Simulation summary

the reaction CH2N* → HCN* + H* on Mo(110) | harmonic transition-state theory on rev-vdW-DF2 (remark: this method missed its lab check on barriers) | log10 of the forward rate constant in s⁻¹ (200 °C): 10.4 | log10 of the forward rate constant in s⁻¹ (300 °C): 10.9 | log10 of the forward rate constant in s⁻¹ (400 °C): 11.2 | log10 of the backward rate constant in s⁻¹ (300 °C, per site at unit coverages): 3.7
the reaction CH3C(C)CH3* → CH3C(C)CH2* + H* on Ru(0001) | harmonic transition-state theory on optB88-vdW//rev-vdW-DF2 (remark: the same calculation in rev-vdW-DF2 missed its lab check on barriers) | log10 of the forward rate constant in s⁻¹ (200 °C): 5.2 | log10 of the forward rate constant in s⁻¹ (300 °C): 6.5 | log10 of the forward rate constant in s⁻¹ (400 °C): 7.5 | log10 of the backward rate constant in s⁻¹ (300 °C, per site at unit coverages): 4.9